With r²SCAN, we obtain for Ru-on-W substitution at the tetragonal-WSi2(110)/3C-SiC(111) coincidence interface, Si-terminated on the SiC side (1 solute per 0.71 nm², 4:9 surface unit cell match, twist angle 0.2°, SiC strain -1.7% and -2.5%) (remark: not checked against measurements; an idealized interface, with no sites tried inside the SiC) a lowest segregation energy, referenced to a substitutional site in bulk WSi2 (negative values favour segregation) of -2.21 eV.
With GGA-PBEsol, we obtain for W-site Ni at the symmetric tilt grain boundary with (112) boundary plane and [1-10] tilt axis in C11b WSi2 (1 solute atom per 0.82 nm²) (remark: not checked against measurements) a lowest segregation energy, referenced to a substitutional site in bulk WSi2 (negative values favour segregation) of -0.53 eV.